DFT (r2SCAN) gives Li2Au5Cd (I4/mmm) a volume-specific absorption cross-section σ_abs/V of a small sphere in H₂O (400–700 nm) of 27 μm²/μm³ and a volume-specific absorption cross-section σ_abs/V of a small sphere in H₂O (700–1350 nm) of 1.6 μm²/μm³.